According to HSE06, a disordered solid solution of ZnSn0.625Si0.375As2 (I-42d, No. 122) has a calculated band-gap bowing of 0.40 eV.
At the HSE06 level, a random alloy of In1.5Dy0.5O3 (Ia-3) (remark: 4f levels left out) shows a calculated band-gap bowing of 0.66 eV.
At the HSE06 level, a disordered solid solution of MgGe0.375Si0.625As2 (I-42d, No. 122) shows a calculated band-gap bowing of 0.01 eV.
According to HSE06, a random alloy of Cd0.75Mg0.25SiAs2 (I-42d) has a calculated band-gap bowing of 0.13 eV.